a rhombohedral PdNi3(11-20) slab (R-3m, no. 166) (6.4 Å film) was studied in DFT-PBEsol, where its calculated band gap equals 0.00 eV.
Within HISS, a rhombohedral In4GaTe3Se2(11-20) slab (R-3m, no. 166) (8.4 Å film) is found to have a calculated band gap of 0.00 eV.
Within DFT-PBEsol, a tetragonal Nb5Pd2(100) slab (I4/mmm, no. 139) (4.9 Å film) is found to have a calculated band gap of 0.00 eV.
Within hybrid DFT (HSE06), the (010) surface of SnGe4Si (Cm) (8.2 Å film, hydrogen-capped) is found to have a calculated band gap of 1.67 eV.
Within hybrid DFT (HSE06), an orthorhombic RuIr5(100) slab (Cmmm, no. 65) (5.7 Å film) is found to have a calculated band gap of 0.00 eV.
The (110) surface of Sn4SeTe3 (P2/c) (11.1 Å film) was studied in HISS, where its calculated band gap equals 0.78 eV.
Within HISS, a tetragonal TiS(100) slab (I41md, no. 109) (11.2 Å film) is found to have a calculated band gap of 0.43 eV.
Within DFT (LDA), a monoclinic MgGa2GeO6(010) slab (C2/c, no. 15) (10.4 Å film) is found to have a calculated band gap of 1.81 eV.
a tetragonal Y5RhAu4(110) slab (P4/mmm, no. 123) (10.0 Å film) was studied in DFT-PBEsol, where its calculated band gap equals 0.00 eV.
Within N12, a tetragonal Ta2MoSi2(100) slab (P4/mbm, no. 127) (13.1 Å film) is found to have a calculated band gap of 0.00 eV.
Within HISS+SOC, a monoclinic RuSbAs(110) slab (P21/c, no. 14) (12.4 Å film) (remark: doubtful) is found to have a calculated band gap of 0.51 eV.
Within TPSSh, Zn2Y3InGe2N8 (C2) is found to have a calculated band gap of 1.73 eV.
Within hybrid DFT (HSE06), the (100) surface of YPd3Au4 (I4/mmm) (10.2 Å film) is found to have a calculated band gap of 0.00 eV.
Within MS0, a tetragonal Ti4MoIr5(110) slab (P4/mmm, no. 123) (8.1 Å film) is found to have a calculated band gap of 0.00 eV.
Within hybrid DFT (HSE06), a tetragonal NbCuAl(110) slab (I4mm, no. 107) (16.2 Å film) is found to have a calculated band gap of 0.00 eV.
tetragonal HfNi7As2 (I4/mmm, no. 139) was studied in hybrid DFT (HSE06), where its calculated band gap equals 0.00 eV.